Computed values

Sc6GaAs2Se3 [C2/m, no. 12] by DFT (r2SCAN) => DOS at EF 0.29 per eV per atom
Mg4Ir7Si6 [Im-3m, no. 229] by DFT (r2SCAN) => DOS at EF 0.43 per eV per atom
Cu8Zn2Ga [Immm] by DFT (r2SCAN) => DOS at EF 0.31 per eV per atom
SrIr2Ga2 [P4/nmm, no. 129] by DFT (r2SCAN) => DOS at EF 0.34 per eV per atom
Ba2Pd4AuIn3 [P-4m2, no. 115] by DFT (r2SCAN) => DOS at EF 0.47 per eV per atom
MgTiAu2 [Fm-3m] by DFT (r2SCAN) => DOS at EF 0.62 per eV per atom
NaTl3U2S6 [C2/m, no. 12] by r2SCAN+rVV10 => DOS at EF 0.33 per eV per atom
ordered FeTe0.75Se0.25 [Imm2, no. 44] by r2SCAN+rVV10 => DOS at EF 0.11 per eV per atom